{"formula": "4H-SiC(0001), with one H on each top Si atom, after adsorbing 8.1 H per nm²", "case": "reaction H(g) → H(surface), lateral cell area of 0.98 nm²", "xc": "r²SCAN+rVV10", "remark": "this method missed its lab check on metals; a rebuilt layer, which a real surface needn't reach; on the hexagonally stacked one of this polytype's two terraces", "mean energy of reaction for building up this coverage from zero [eV]": -2.18}
{"formula": "amorphous HfO2 with an initial OH coverage of 6.7 nm⁻², after substitution of 0.8 OH/nm² by F", "case": "reaction OH(surface) + 1/2 F2(g) → F(surface) + 1/2 O2(g) + 1/2 H2(g), lateral cell area of 1.20 nm²", "xc": "HSE06//r²SCAN+rVV10", "remark": "not checked against measurements; one patch of a glass that a learned potential made", "mean energy of reaction for building up this coverage from zero [eV]": -1.06}
{"formula": "H-adsorbed Al(110) (θ = 26.7 H/nm², initially adsorbate-free surface)", "case": "reaction 1/2 H2(g) → H(surface), lateral cell area of 0.90 nm²", "xc": "r²SCAN+rVV10", "remark": "this method missed its lab check; a rebuilt layer, which a real surface needn't reach", "mean energy of reaction for building up this coverage from zero [eV]": -0.04, "avg. reaction energy, initial coverage 17.8 nm⁻², final coverage as stated [eV]": -0.12}
{"formula": "β-phase Si3N4(0001) with 6.0 nm⁻² NH2 and 6.0 nm⁻² NH, with 4.0 nm⁻² NH2 exchanged for F", "case": "reaction NH2(surface) + HF(g) → F(surface) + NH3(g), lateral cell area of 1.50 nm²", "xc": "r²SCAN+rVV10", "remark": "not checked against measurements", "mean energy of reaction for building up this coverage from zero [eV]": -1.05, "avg. reaction energy, initial coverage 2.0 nm⁻², final coverage as stated [eV]": -1.02}
{"formula": "H-adsorbed Cu(100) (θ = 23.7 H/nm², initially adsorbate-free surface)", "case": "reaction H(g) → H(surface), lateral cell area of 1.01 nm²", "xc": "rev-vdW-DF2//r²SCAN+rVV10", "remark": "r2SCAN+rVV10 missed its lab check; a rebuilt layer, which a real surface needn't reach", "mean energy of reaction for building up this coverage from zero [eV]": -2.38}
{"formula": "monolayer H-terminated Si(111) (one H per top Si atom) after uptake of a further 3.5 H atoms per nm²", "case": "reaction 1/2 H2(g) → H(surface), lateral cell area of 1.15 nm²", "xc": "HSE06//r²SCAN+rVV10", "remark": "r2SCAN+rVV10 missed its lab check on metals; a rebuilt layer, which a real surface needn't reach", "mean energy of reaction for building up this coverage from zero [eV]": 0.27, "avg. reaction energy, initial coverage 1.7 nm⁻², final coverage as stated [eV]": 0.24}
{"formula": "initially bare α-Al2O3(0001), after replacing 0.7 O per nm² by 2 F each", "case": "reaction O(surface) + 2 HF(g) → 2 F(surface) + H2O(g), 1.37 nm² cell", "xc": "rev-vdW-DF2//r²SCAN+rVV10", "remark": "not checked against measurements", "mean energy of reaction for building up this coverage from zero [eV]": -2.47}
{"formula": "Si0.5Ge0.5(100)-(2×1) with one H on each dimer atom, after exchanging 3.3 H per nm² for I", "case": "reaction H(surface) + HI(g) → I(surface) + H2(g), lateral cell area of 1.23 nm²", "xc": "rev-vdW-DF2//r²SCAN+rVV10", "remark": "r2SCAN+rVV10 missed its lab check on metals; one random arrangement of the alloy", "mean energy of reaction for building up this coverage from zero [eV]": -1.01, "avg. reaction energy, initial coverage 1.6 nm⁻², final coverage as stated [eV]": -1.00}
{"formula": "initially clean monoclinic ZrO2(-111) with 6.8 O per nm² each replaced by 2 Cl", "case": "reaction O(surface) + 2 HCl(g) → 2 Cl(surface) + H2O(g), lateral cell area of 1.33 nm²", "xc": "rev-vdW-DF2//r²SCAN+rVV10", "remark": "not checked against measurements; a rebuilt layer, which a real surface needn't reach", "mean energy of reaction for building up this coverage from zero [eV]": -0.74, "avg. reaction energy, initial coverage 5.3 nm⁻², final coverage as stated [eV]": 0.15}
{"formula": "pristine rutile SnO2(110) after substitution of 2 Cl for each of 0.8 O/nm²", "case": "reaction O(surface) + 2 HCl(g) → 2 Cl(surface) + H2O(g), lateral cell area of 1.29 nm²", "xc": "RPBE//r²SCAN+rVV10", "remark": "not checked against measurements; sensitive to the slab's thickness", "mean energy of reaction for building up this coverage from zero [eV]": -1.35}
{"formula": "rearranged OH-terminated amorphous InGaZnO4 with 1.7 OH/nm² replaced by Br", "case": "reaction OH(surface) + HBr(g) → Br(surface) + H2O(g), lateral cell area of 1.16 nm²", "xc": "HSE06//r²SCAN+rVV10", "remark": "not checked against measurements; one patch of a glass that a learned potential made", "mean energy of reaction for building up this coverage from zero [eV]": -0.94, "avg. reaction energy, initial coverage 0.9 nm⁻², final coverage as stated [eV]": -0.75}
{"formula": "initially adsorbate-free β-Ga2O3(010) surface in a rearranged configuration, carrying adsorbed H at 14.6/nm²", "case": "reaction H(g) → H(surface), lateral cell area of 1.37 nm²", "xc": "RPBE//r²SCAN+rVV10", "remark": "not checked against measurements; a rebuilt layer, which a real surface needn't reach", "mean energy of reaction for building up this coverage from zero [eV]": -2.49}